Simulation summary

SnGe2O6 (C222) by GGA-PBEsol -> formation energy from the elements -1.52 eV atom⁻¹
ZnSnCl6, sheet by r²SCAN (remark: doubtful) -> orientationally averaged effective hole mass (harmonic average) 2.791 m₀